Simulation summary

When an O atom (neighbours Ga at 1.92 Å (which has 3 O), In at 2.22 Å (6 O), In at 2.24 Å (5 O), In at 2.24 Å (5 O); 2.85 Å from the defect) at an O vacancy holding one H (charge 0; as H on metal; the missing O was bonded to 3 Ga; nearest metals Ga at 1.7 Å, Ga at 1.9 Å, Ga at 2.2 Å, Ga at 3.0 Å and Zn at 3.4 Å) in InGaZnO4 (amorphous, quench rate = 3 K/ps) is calculated with DFT (r2SCAN) (remark: not checked against measurements; a learned potential made the glass; this form is never the stable one in HSE06), the ¹⁷O isotropic hyperfine coupling constant is -35.4 MHz, the ¹⁷O hyperfine coupling Axx (smallest-magnitude principal value) is -26.4 MHz, the ¹⁷O hyperfine principal value (intermediate in magnitude) is -26.7 MHz and the ¹⁷O hyperfine tensor eigenvalue of greatest magnitude is -53.2 MHz.